Calculations on CN/SiH3-terminated 3C-SiC(111) (C face, θ_CN = 2/3, θ_SiH3 = 1/3) with DFT (PBEsol) yield a grafting energy of 1.02 eV per site.
Calculations on TlSbO3 (Fd-3m, cubic) with r²SCAN+rVV10 yield a formation energy of -1.38 eV/atom.
Calculations on HF with formic acid, 250 °C, 10000 Pa with B3LYP-D3(BJ) (remark: the pressure is the additive's, beside 1,000 Pa of HF) yield a helper's saddle energy on oxide of 0.23 eV.
With VASP (PBEsol with hybrid band edges), we obtain for aluminum-doped 4H-SiC with a doping concentration of 10^18.85 cm⁻³, grown at 1550 °C, an anion share of 1 and a hydrogen pressure of 10^−1 bar (remark: hydrogen from H2 or its compound with the anion, whichever gives it the lower chemical potential; in holes, at the solubility limit) a log10 of the doping limit per cm³ of 16.92.
With r2SCAN meta-GGA, we obtain for NbBa2CsO5 (I4/mcm, tetragonal) a volume of 19.8 Å³/atom.
Calculations on B2 BeNi with r2SCAN meta-GGA yield a density of 6.48 g/cm³, an energy above competing phases of -81 meV/atom, a cohesive energy of 4.69 eV/atom and a states at Fermi level of 0.53 per eV per atom. In experiments on it, the density is 6.25 g/cm³ (B2).
Calculations on TaOCl2 (P2/m, monoclinic) with r²SCAN+rVV10 yield a volume of 21.8 Å³/atom.
With r2SCAN meta-GGA, we obtain for ZrPt5Al2 (P4/mmm) a formation energy of -1.06 eV/atom.